First-principles data

With GGA-PBEsol, we obtain for a 5-atom Rh cluster on TiN(111) terminated by a complete NH layer at the positions of the next N layer (unreacted with the surface) (remark: the same calculation in r2SCAN+rVV10 missed its lab check; a lower flat form between the capping groups may have been missed; rests on an intact structure that is metastable against reacting with the surface; the program warned about an electronic state; an idealized termination) an energy of the heaped or upright form less the flat-lying form of -2.83 eV.